First-principles data

rev-vdW-DF2 with spin-orbit coupling run on bilayer of H-WSeTe (Te-W-Se from the bottom) on H-WSeTe (Se-W-Te from the bottom) in AbA BcB stacking, stacking notation starts at the bottom, capitals mark anions (remark: not checked against measurements) finished: energy separation of the two uppermost valence bands at the K point = 59 meV, ΔV (electrostatic potential averaged over atomic sites, top layer − bottom layer) = -28.6 mV